{"compound": "Si", "system": "rhenium interstitial (Re_i), charge +1, atom: Re with 10 Si at 2.43 to 2.74 Å, part of the defect", "method": "PBEsol ΔSCF on r²SCAN geometries", "remark": "such values missed their lab check, which had only other elements; one k-point can split like atoms by about 0.3 eV; the frozen core may make Re's shifts too large; less sure, as charge may have moved towards the hole", "Re 4f core-level binding energy shift relative to substitutional Re on the Si site in charge state -1 [eV]": 1.76}